First-principles data

[r2SCAN+U+rVV10 shifted to the HSE06 gap] FeOF3 in P-1: threshold energy for direct absorption of 1 per micrometer = 2.92 eV, calculated excess of the optical onset over the energy gap = 0.01 eV, threshold energy for direct absorption of 10 per micrometer = 6.22 eV, optical absorption coefficient for vertical transitions at a wavelength of 589 nm = 0.00 per μm, limiting efficiency of a 0.5-micrometre-thick solar cell based on the direct absorption spectrum = 2.2 %
[r2SCAN+rVV10 shifted to the HSE06 gap] TlNBr in P21/c: threshold energy for direct absorption of 1 per micrometer = 3.81 eV, calculated excess of the optical onset over the energy gap = 0.07 eV, threshold energy for direct absorption of 10 per micrometer = 4.14 eV, optical absorption coefficient for vertical transitions at a wavelength of 589 nm = 0.00 per μm, limiting efficiency of a 0.5-micrometre-thick solar cell based on the direct absorption spectrum = 0.2 %